Simulation summary

LDA predicts that BaBi2S6 (space group P-31m) has a calculated bandgap of 0.00 eV. HSE predicts that AlIn₆GaN₈ (space group P3m1, #156) has a calculated bandgap of 1.09 eV. HSE gives Y2SiC2N6 (space group C2/m) a calculated bandgap of 3.61 eV. HSE predicts that AuIrS₂ (space group R-3m, #166) (uniaxial strain ∥ [0001]: +2%) has a calculated bandgap of 2.04 eV. LDA predicts that ZrAs2O6F2 (space group P-3m1) has a calculated bandgap of 3.85 eV. WC gives AlHBr (space group C2/m, #12) (using the InHBr cell parameters) a calculated bandgap of 1.69 eV. HSE gives SrCdIn₂Ge (space group I4mm, #107) a calculated bandgap of 0.00 eV. HSE predicts that AgTaNb₂W₄ (space group C2/m, #12) has a calculated bandgap of 0.00 eV.